Calculated properties

According to rev-vdW-DF2, the rhodium silicide Rh₃Si₂ in P3̄m1 (at a (0001) biaxial strain of -1%) has a mean density of states in a window of roughly ±0.4 eV centred on EF of 0.229 states/eV per atom.